DFT results

crystal & space group & method & result \\
\hline
CeRhSb & Pnma & r2SCAN & 5d-projected electron count per Ce site in the occupied bands 2.2; cerium 5d band centre (filled states only, Fermi level at zero) -2.40 eV; 4f-projected electron count per Ce site in the occupied bands 1.2; cerium 4f band centre (filled states only, Fermi level at zero) -0.35 eV; 4d-projected electron count per Rh site in the occupied bands 8.4; rhodium 4d band centre (filled states only, Fermi level at zero) -2.22 eV \\
La5InS8 & I-4 & r2SCAN & 3p-projected electron count per S site in the occupied bands 4.6; DOS-weighted average of E − E$_{VBM}$ over occupied S 3p states -2.98 eV \\
SrAu$_{6}$Si$_{2}$ & P4/mmm, no. 123 & r2SCAN & 5d-projected electron count per Au site in the occupied bands 9.7; gold 5d band centre (filled states only, Fermi level at zero) -4.76 eV; 3p-projected electron count per Si site in the occupied bands 3.3; silicon 3p band centre (filled states only, Fermi level at zero) -3.98 eV \\
V$_{2}$GeN & P6$_{3}$/mmc, no. 194 & r2SCAN & 2p-projected electron count per N site in the occupied bands 4.1; nitrogen 2p band centre (filled states only, Fermi level at zero) -6.36 eV \\
BaRhOF$_{4}$ & Pbcm, no. 57 & r2SCAN & 2p-projected electron count per F site in the occupied bands 5.7; fluorine 2p band centre (filled states only, Fermi level at zero) -3.91 eV \\
La$_{3}$PtGe$_{2}$ & Pnma, no. 62 & r2SCAN & 4s-projected electron count per Ge site in the occupied bands 1.4; germanium 4s band centre (filled states only, Fermi level at zero) -8.21 eV; 4p-projected electron count per Ge site in the occupied bands 3.0; germanium 4p band centre (filled states only, Fermi level at zero) -1.86 eV \\
Fr$_{2}$Li$_{2}$P$_{2}$S$_{6}$ & C2/m, no. 12 & r²SCAN+rVV10 & 3p-projected electron count per P site in the occupied bands 2.9; 3p-projected electron count per S site in the occupied bands 4.8; DOS-weighted average of E − E$_{VBM}$ over occupied S 3p states -1.90 eV \\
Y$_{3}$Mg$_{2}$RhIr$_{2}$In & Amm2, no. 38 & r2SCAN & 4d-projected electron count per Y site in the occupied bands 2.1; yttrium 4d band centre (filled states only, Fermi level at zero) -2.51 eV; 4d-projected electron count per Rh site in the occupied bands 8.7; rhodium 4d band centre (filled states only, Fermi level at zero) -2.30 eV; 5d-projected electron count per Ir site in the occupied bands 8.3; iridium 5d band centre (filled states only, Fermi level at zero) -2.39 eV \\
Ti$_{3}$ZnO & Cmcm, no. 63 & r2SCAN & 3d-projected electron count per Ti site in the occupied bands 3.0; titanium 3d band centre (filled states only, Fermi level at zero) -1.66 eV; 3d-projected electron count per Zn site in the occupied bands 9.9; zinc 3d band centre (filled states only, Fermi level at zero) -7.25 eV; 2p-projected electron count per O site in the occupied bands 4.9; oxygen 2p band centre (filled states only, Fermi level at zero) -7.73 eV \\
Ti2Ta4C3S3 & C2/c & r2SCAN & 3p-projected electron count per S site in the occupied bands 4.6; sulfur 3p band centre (filled states only, Fermi level at zero) -5.90 eV \\
La$_{2}$Mn$_{3}$Sb$_{3}$O$_{14}$ & C2/m, no. 12 & r²SCAN+U & 5d-projected electron count per La site in the occupied bands 1.1; DOS-weighted average of E − E$_{VBM}$ over occupied La 5d states -3.99 eV; 4f-projected electron count per La site in the occupied bands 0.2; DOS-weighted average of E − E$_{VBM}$ over occupied La 4f states -2.81 eV; 3d-projected electron count per Mn site in the occupied bands 5.0; DOS-weighted average of E − E$_{VBM}$ over occupied Mn 3d states -3.23 eV \\
SrAu10Sn & Pmmm & r2SCAN & 5d-projected electron count per Au site in the occupied bands 9.8; gold 5d band centre (filled states only, Fermi level at zero) -4.43 eV; 5s-projected electron count per Sn site in the occupied bands 1.9; tin 5s band centre (filled states only, Fermi level at zero) -6.61 eV; 5p-projected electron count per Sn site in the occupied bands 2.5; tin 5p band centre (filled states only, Fermi level at zero) -2.97 eV \\
Gd$_{2}$PuO$_{6}$ & Immm, no. 71 & r²SCAN+U & 5f-projected electron count per Pu site in the occupied bands 4.6; DOS-weighted average of E − E$_{VBM}$ over occupied Pu 5f states -2.16 eV; 2p-projected electron count per O site in the occupied bands 4.7; DOS-weighted average of E − E$_{VBM}$ over occupied O 2p states -2.55 eV \\
HfPtSi & Pnma, no. 62 & r2SCAN & 5d-projected electron count per Hf site in the occupied bands 3.2; hafnium 5d band centre (filled states only, Fermi level at zero) -3.01 eV; 5d-projected electron count per Pt site in the occupied bands 8.9; platinum 5d band centre (filled states only, Fermi level at zero) -4.67 eV; 3p-projected electron count per Si site in the occupied bands 3.0; silicon 3p band centre (filled states only, Fermi level at zero) -4.34 eV \\
Fe$_{3}$O$_{2}$F$_{4}$ & C2, no. 5 & r²SCAN+U & 3d-projected electron count per Fe site in the occupied bands 5.8; DOS-weighted average of E − E$_{VBM}$ over occupied Fe 3d states -5.82 eV; 2p-projected electron count per O site in the occupied bands 5.2; DOS-weighted average of E − E$_{VBM}$ over occupied O 2p states -3.62 eV; 2p-projected electron count per F site in the occupied bands 5.7; DOS-weighted average of E − E$_{VBM}$ over occupied F 2p states -5.79 eV \\
BaScGe & P4/nmm, no. 129 & r2SCAN & 5p-projected electron count per Ba site in the occupied bands 6.0; barium 5p band centre (filled states only, Fermi level at zero) -14.47 eV; 3d-projected electron count per Sc site in the occupied bands 1.8; scandium 3d band centre (filled states only, Fermi level at zero) -1.75 eV; 4s-projected electron count per Ge site in the occupied bands 1.5; germanium 4s band centre (filled states only, Fermi level at zero) -8.41 eV \\